Calculated properties

crystal & symmetry & method & result \\
\hline
Sr2Ca2Bi2S & I4/mmm & HSE06 & calculated band gap 1.25 eV \\
RuIr$_6$Cu & P4/mmm & r²SCAN & volume 13.9 Å³/atom \\